{"formula": "Ni3As", "sg": "I-4", "xc": "r2SCAN meta-GGA", "CIE 1976 lightness": 78, "CIELAB a*": 1, "yellowness (b*)": 7, "CIELAB chroma C*": 7}
{"formula": "V2Pd5Au5", "sg": "P-1", "xc": "r2SCAN meta-GGA", "computed energy gap [eV]": 0.00}
{"formula": "TiPt14Cu", "sg": "P4/mmm", "xc": "r2SCAN meta-GGA", "mean imaginary part of the interband dielectric function from 800 to 2500 nm": 76}
{"formula": "TiPt2Al2", "sg": "Pmmn", "xc": "r2SCAN meta-GGA", "occupation n_3d per Ti atom": 2.8, "E_F-referenced center of mass of the occupied Ti 3d partial DOS [eV]": -2.51, "occupation n_5d per Pt atom": 9.0, "E_F-referenced center of mass of the occupied Pt 5d partial DOS [eV]": -4.34, "occupation n_3p per Al atom": 2.3, "E_F-referenced center of mass of the occupied Al 3p partial DOS [eV]": -3.65}